Q: What does DFT-HSE06 give for CrPbO4 (P21/c, no. 14)?
A: The elastic stiffness c33 is 36.5 GPa, the elastic stiffness c44 is 23.8 GPa and the elastic stiffness c66 is 16.0 GPa.

Q: What does vdW-DF-cx give for half-Heusler ZrNiSn (F-43m)?
A: The elastic stiffness c33 is 255 GPa, the elastic stiffness c44 is 70.2 GPa and the elastic stiffness c66 is 70.2 GPa.